DFT results

* amorphous InGaZnO4 quenched at 270 K/ps, O atom (neighbours Ga at 1.88 Å (which has 4 O), Zn at 1.98 Å (4 O), In at 2.11 Å (5 O)), undefected host, quenched structure no. 7, broadening width 1 eV, energies corrected to reproduce the experimental peak in ZnO: r2SCAN with a full core hole (remark: not checked against measurements; a learned potential made the glass) σ_peak (O K-edge absorption, 1st of 4 peaks) 0.87 Mb, oxygen K-edge photoabsorption cross section at peak 2 of 4 0.86 Mb, absolute height of the 3rd of 4 oxygen K-edge absorption peaks 0.81 Mb, cross section at the 4th of 4 maxima in the O K-edge XANES 0.38 Mb